DFT results

formula; space group; theory; remark; result
AmRbS2; R-3m; r2SCAN+rVV10; -; "dNN(Am–S) 2.81 Å; dNN(Rb–S) 3.33 Å"
TiAl2BaO6; C2/c; r2SCAN; -; "average Bader charge of Ba 1.62 e; average Bader charge of Al 2.58 e; average Bader charge of Ti 2.23 e; average Bader charge of O -1.50 e"
TlCoCrCl6; C2; r2SCAN+U+rVV10; -; "magnitude of the spin contribution to the cobalt magnetic moment in the presence of SOC 2.66 μB; magnitude of the spin contribution to the chromium magnetic moment in the presence of SOC 2.74 μB"
Zn4Au6Ca; P-6m2; r2SCAN; -; "CIE L* 92; a* -2; b* coordinate in CIELAB colour space 8; chroma (C*ab) 8"
ScNa2Cs3F9; P-3m1; r2SCAN; -; "Sc 3d partial density of states at the Fermi level per eV per Sc atom 0.001; F 2p partial density of states at the Fermi level per eV per F atom 0.57"
IrFe8; I4/mmm; r2SCAN; -; "interband contribution to ε2 at 3 eV 16; interband contribution to ε2 at 5 eV 6.7"
AgZnAl6; Amm2; r2SCAN; -; "CIE L* 93; a* 1; b* coordinate in CIELAB colour space -1; chroma (C*ab) 2"
CuPdLa2Ge4; Amm2; r2SCAN; -; "real relative permittivity (n² − k²) at 633 nm -1.0; imaginary permittivity ε″ at 633 nm 18"
Ca3Ge2Si2; Immm; r2SCAN; -; "mean Bader basin volume V_Bader of Ca 14.8 Å3; mean Bader basin volume V_Bader of Ge 32.8 Å3; mean Bader basin volume V_Bader of Si 25.0 Å3"
PdSi2P3; Imm2; r2SCAN; metallic, and in good metals electrons carry most of the heat; "Pugh's ratio B/G 1.97; longitudinal sound velocity vL 6.88 km/s; shear wave velocity 3.78 km/s; average speed of sound 4.22 km/s; ΘD 476 K; κph,min 1.2 W/m-K"
Os2Y2Ge2B; C2/m; r2SCAN; -; "mean Bader basin volume V_Bader of Y 15.3 Å3; mean Bader basin volume V_Bader of Os 23.0 Å3; mean Bader basin volume V_Bader of Ge 19.1 Å3; mean Bader basin volume V_Bader of B 11.1 Å3"
CuNdS2; P21/c; r2SCAN; -; "elastic constant C11 110 GPa; elastic constant C12 57.7 GPa; elastic constant C13 55.6 GPa; elastic constant C22 164 GPa; elastic constant C23 52.2 GPa; elastic constant C33 129 GPa"